When CaLu₂O₄ (space group Fd3̄m) is calculated with SevenNet-0 (machine-learned potential), the bulk modulus is 118 GPa.
When MgVF₅ (space group C2/c) (on the lattice of MgInF5) is calculated with Hartree-Fock, the net magnetic moment is 0.3 μB/atom.
We ran optPBE-vdW on CdPb₄Se₅ (space group I4/mmm) (on the lattice of CdSn4Se5) and found that its calculated smallest direct gap is 0.623 eV.
We ran GFN1-xTB (tight binding) on ZrSe₂ (space group R3m) (remark: doubtful: it relaxed to a cell whose proportions differ from the given one's by over 8%) and found that its volume is 24 Å³/atom.